DFT (r2SCAN) predicts that the (10-11) surface of Sc2SbTe (P63/mmc) has a surface energy per unit area of 0.8 J/m^2.